optB88-vdW gives a nanosheet of germanium diselenide (P-3m1) (layer count 2) a density of states within about 0.2 eV of the Fermi level of 0.284 states/eV per atom.
PBEsol gives the (110) surface of CuIn4 (Ccce) (5.4 Å film) a density of states within about 0.2 eV of the Fermi level of 0.531 states/eV per atom.
PW91 predicts that a (10-10) thin film of silver (roughly 10 angstroms thick) has a density of states within about 0.2 eV of the Fermi level of 0.305 states/eV per atom.
PBEsol predicts that PdNiSi4 (R-3m) has a density of states within about 0.2 eV of the Fermi level of 0.339 states/eV per atom.
PBE predicts that the (100) facet of Cu2Sb-type manganese aluminum germanide (thickness t = 7.8 Å) has a density of states within about 0.2 eV of the Fermi level of 0.597 states/eV per atom, a spin polarisation near the Fermi level of -7.39 % and a largest spin moment on one atom of 2.795 μB.
PBE+D3(BJ) predicts that 1T-vanadium ditelluride (P-3m1) has a density of states within about 0.2 eV of the Fermi level of 0.667 states/eV per atom, a mean Fermi velocity of 3.223 10⁵ m/s, a spin polarisation near the Fermi level of 3.27 % and a largest spin moment on one atom of 0.732 μB.
PBEsol predicts that dicalcium nitride (R-3m) has a density of states within about 0.2 eV of the Fermi level of 0.296 states/eV per atom and a mean Fermi velocity of 4.637 10⁵ m/s.
PBE predicts that the (001) facet of face-centered cubic cobalt (thickness t = 15.8 Å) has a density of states within about 0.2 eV of the Fermi level of 1.182 states/eV per atom, a spin polarisation near the Fermi level of -75.02 % and a largest spin moment on one atom of 1.907 μB.